Computed values

Q: What does r2SCAN+rVV10 give for acetic acid adsorbed on Ir(111), with a quarter layer of O in fcc hollows (2×2) (coverage 0.98 × 10¹⁴ cm⁻², molecular state) (remark: at best metastable, as a reacted form is lower in r2SCAN+rVV10)?
A: The shortest bond from adsorbate O to surface Ir is 2.12 Å, the shortest hydrogen bond (O-H···O, from the adsorbate's H to the acceptor) is 1.58 Å, the largest change in C-O bond length on adsorption is -0.057 Å, the largest change in O-H bond length on adsorption is 0.037 Å and the largest change in C-C bond length on adsorption is -0.005 Å.